formula; symmetry; functional; static dielectric constant
Li2CdBr4; I-42m; r2SCAN+rVV10; 5.0